Computed values

NiI3 in #12
functional: HSE
theoretical bandgap: 0.00 eV

Rb2NpCl6 in #225
functional: HSE
theoretical bandgap: 3.59 eV

Ga3AsTeSe2 in #8
functional: HSE
theoretical bandgap: 0.92 eV

C14H15NO4 in #2
functional: HSE
theoretical bandgap: 3.06 eV

PaPuSe4 in #123
functional: HSE
theoretical bandgap: 0.84 eV

YCuOS in P21
functional: HSE
theoretical bandgap: 2.99 eV

C14H12CdO8S in #13
functional: HSE
theoretical bandgap: 4.40 eV

RbSrYCl6 in #163
functional: HSE
theoretical bandgap: 6.84 eV

AcHI2 in #160
functional: HSE
theoretical bandgap: 4.37 eV

Fe3RhIr3 in P63/m
functional: r²SCAN
theoretical bandgap: 0.00 eV

Ti3V2Sb(PO4)6 in R3
functional: r2SCAN+U
theoretical bandgap: 0.79 eV

K2NiF4-type Ba2ZrS4
functional: GW (G0W0 from r2SCAN)
theoretical bandgap: 1.77 eV

Sr2ZnAl2 in #12
functional: r²SCAN
theoretical bandgap: 0.00 eV

GdBiO2I2 in P4mm
functional: HSE
theoretical bandgap: 2.59 eV

NaAg2TcBr8 in #10
functional: HSE
theoretical bandgap: 0.19 eV

Rb3NpF7 in #8
functional: HSE
theoretical bandgap: 4.26 eV